Computed values

formula; symmetry; method; result
Na3TaSe4; I-42m; DFT-HSE06; calculated lowest direct bandgap 3.422 eV
GaBPAs; R3m; DFT-HSE06; frequency of the lowest Γ-point optical mode (negative values denote imaginary frequencies) 107.3 1/cm